Computed values

According to r²SCAN, CsBH4 (P42/nmc, tetragonal) has a nearest neighbours (B–H) of 1.23 Å and a nearest neighbours (Cs–H) of 3.12 Å.

According to r²SCAN, TiPdPtGa (I-4m2) has an interband ε2 (3 eV) of 17 and an interband ε2 (5 eV) of 10.

At the r²SCAN level, the 121Sb Mössbauer spectrum of NiAs-type IrSb shows an isomer shift against InSb (Sb) of 1.71 mm/s, a quadrupole coupling (Sb) of -2.09 mm/s, a field gradient Vzz (Sb) of 4.77 ×10²¹ V/m² and a field gradient's asymmetry (Sb) of 0.00.

According to r²SCAN, calcium iridium arsenide (Ca4Ir7As6) (Im-3m, cubic) has a permittivity at 633 nm (ε1) of 4.3 and a permittivity at 633 nm (ε2) of 19.

According to r²SCAN, intermetallic Nb2Rh3Pt (Cmmm, orthorhombic) has an absorption of a small sphere in water (400 to 700 nm) of 7.7 μm²/μm³ and an absorption of a small sphere in water (700 to 1350 nm) of 2.9 μm²/μm³.

At the r²SCAN shifted to the HSE06 gap level, CdS2O7 (P21/c, monoclinic) shows an onset of direct absorption at 1 per μm of 7.19 eV, a calculated onset above band gap of 0.87 eV, an onset of direct absorption at 10 per μm of 7.81 eV, a direct absorption at 589 nm of 0.00 per μm and an efficiency of an ideal solar cell 0.5 μm thick by direct absorption of 0.0 %.

According to r²SCAN, Nb3S4 (C2/m) has a net moment of 0.00 μB/atom.

According to HSE, Y2NiCoO6 (R-3) has a calculated band gap of 1.77 eV.